The (100) surface of Rh2CoSb (I4/mmm) (7.9 Å film) was studied in r²SCAN, where its surface energy equals 1.72 J/m2.

The (10-11) surface of Ca3Mg4Y2 (P-3m1) (12.9 Å film) was studied in PBEsol, where its surface energy equals 0.81 J/m2.

Within r²SCAN, Ti3Ni3GeSi2(10-10) surface (P-62m) (5.3 Å thick layer) is found to have a surface energy of 2.84 J/m2.

Within WC, B2NP(110) surface (Pmc21) (5.0 Å thick layer) (remark: doubtful: it includes the strain energy of another functional's geometry) is found to have a surface energy of 0.46 J/m2.

Within r²SCAN, BaMg2Au(001) surface (Cmcm) (8.4 Å thick layer) is found to have a surface energy of 0.68 J/m2.

Zn3STe2(010) surface (Imm2) (12.4 Å thick layer) was studied in WC (remark: doubtful: it includes the strain energy of another functional's geometry), where its surface energy equals 0.37 J/m2.

The (010) surface of Sr2Pt2In (C2/c) (11.9 Å film) was studied in PBEsol, where its surface energy equals 1.01 J/m2.

scheelite rubidium perrhenate(001) surface (6.5 Å thick layer) was studied in PBEsol, where its surface energy equals 0.14 J/m2.